Calculations on the In 3d5/2 XPS peak of ordered InSb0.75As0.25 in P-43m with HSE06 yield a core-level binding energy referenced to the Fermi level of 441.57 eV.

With HSE06, we obtain for the In 3d5/2 XPS peak of ordered InSb0.5As0.5 in P-4m2 a core-level binding energy referenced to the Fermi level of 441.52 eV.

With r²SCAN, we obtain for the V 2p XPS peak of spinel V2CuS4 (reference: vanadium, in space group 229) a core-level binding energy referenced to the Fermi level of 511.84 eV and a screening contribution to the core-level shift of -1.06 eV.

Calculations on the O 1s XPS peak of inverse perovskite SnSr3O with HSE06 yield a core-level binding energy referenced to the Fermi level of 529.30 eV.